First-principles data

| Crystal | Space group | Method | Remark | ΔH_mix relative to Cs2LiAgBr4 (P4mm) and Cs2LiAgCl4 (P4mm) [meV per atom] |
|---|---|---|---|---|
| Cs2LiAgBr2Cl2 | Pmm2 | r2SCAN+D3(BJ) | doubtful: the cell and its end members may not have kept one structure | 10.13 |
| Cs2LiAgBrCl3 | Pmm2 | PBEsol | doubtful: the cell and its end members may not have kept one structure | 5.282 |